{"compound": "monoclinic TiNbO4", "space_group": "#14", "system": "(001) surface, 5.1 Å slab", "method": "GGA-PBE", "nearest-neighbor distance averaged over all atoms [angstrom]": 1.891, "vertical distance between the film's topmost and bottommost nuclei [angstrom]": 4.119, "min. internuclear distance [angstrom]": 1.869}